α-quartz silicon dioxide (P3221), vacancy on the oxygen sublattice, charge -1, spin 1/2, about C1 symmetry, nucleus: O with 2 Si at 1.58 to 1.70 Å, 1.7 Å from the atom with the most spin
functional: PBEsol on HSE06 geometries
remark: a lower, rearranged state exists
isotropic hyperfine parameter a for ¹⁷O: -110 MHz
axial component of the ¹⁷O hyperfine tensor, (A∥ − A_iso)/2: -9.03 MHz
¹⁷O nuclear quadrupole coupling e²Qq/h: -4.82 MHz
Voronoi spin population of the atom: 0.079 electrons